Pt7Pd5La2Sb2 in Fmm2, No. 42 by r2SCAN => density of states within about 0.4 eV of the Fermi energy 0.345 states/eV per atom, ΔH_mix relative to LaPd6Sb (P4/mmm) and LaPt6Sb (P4/mmm) -22.02 meV atom⁻¹
CaIn3 in P63/mmc, Na substituting for Ca, 1 in 6 by HSE12s => density of states within about 0.4 eV of the Fermi energy 0.454 states/eV per atom
Zr2Co12P7 in P-6, B substituting for P (site 1 of 3), 1 in 14 by r2SCAN => density of states within about 0.4 eV of the Fermi energy 0.375 states/eV per atom, total spin moment ms of the cell 20.14 μB, maximum atom-resolved spin moment 1.492 μB
Cr3Si-type RhNb3, Mg_Nb defect, 1 of 24 replaced by PBEsol => density of states within about 0.4 eV of the Fermi energy 0.849 states/eV per atom
PtRu2Co4Nb5 in Imm2, No. 44 by OFR2 => density of states within about 0.4 eV of the Fermi energy 0.957 states/eV per atom
BaCuGe3 in I4mm, La substituting for Ba, 1 in 5 by HISS => density of states within about 0.4 eV of the Fermi energy 0.202 states/eV per atom
Ag5Pd2 in C2/m, No. 12, Pb_Ag defect (site 1 of 3), 1 of 20 replaced by r2SCAN => density of states within about 0.4 eV of the Fermi energy 0.286 states/eV per atom
Cu2AgSbTe4 in I-42m, No. 121, neutral Vac_Sb defect, calculated in a cell of 40 atoms by r2SCAN+SOC => density of states within about 0.4 eV of the Fermi energy 0.450 states/eV per atom